Calculated properties

| compound | space group | system | theory | remark | result |
|---|---|---|---|---|---|
| amorphous SiO2 with 4.1 OH per nm² | - | O atom (in O2S; bonded to S) of reacted SO2 (inserted into a surface Si-O bond), coverage 0.69 per nm² | r2SCAN on r2SCAN+rVV10 geometries | one small patch, and a learned potential made the glass; the surface is metastable, as it has a lower form; other products may be lower | Bader charge on O in the ground state -1.29 e; final-state partial charge on O from Bader analysis, including the charge of the core hole -0.72 e; number of electrons gained by the adsorbate on core-hole formation from Bader analysis, which overestimates the charge transfer 0.25 |
| monoclinic HfO2 | P21/c | interstitial Au, charge +1 | r²SCAN | - | Bader charge on a single O atom at 2.1 Å from the defect centre -1.15 e; average partial charge from Bader analysis of 2 oxygen atoms 2.2 Å away from the defect center -1.25 e; Bader charge of one O atom 2.6 Å from the defect center (lower value of the 2 types at that distance) -1.35 e; average Bader charge of 2 O atoms 2.6 Å from the defect center (higher-valued of 2 types at that distance) -1.29 e; average partial charge from Bader analysis of 2 hafnium atoms 2.7 Å away from the defect center 2.59 e; average partial charge from Bader analysis of 2 hafnium atoms 2.8 Å away from the defect center 2.62 e |
| hydroxylated alpha-phase Al2O3 (0001) with 15.3 × 10¹⁴ bridging OH groups per cm² | - | surface O atom (bonded to H and 2 Al, and to Zr of the adsorbate; donating 2 H bonds to O; 0.1 Å above the adsorbate-free surface's top heavy atom) beside intact adsorbed Zr(NEtMe)4, adsorbed at a surface density of 0.73 × 10¹⁴ per cm² | r2SCAN on r2SCAN+rVV10 geometries | - | Bader charge on O in the ground state -1.51 e; final-state partial charge on O from Bader analysis, including the charge of the core hole -1.11 e |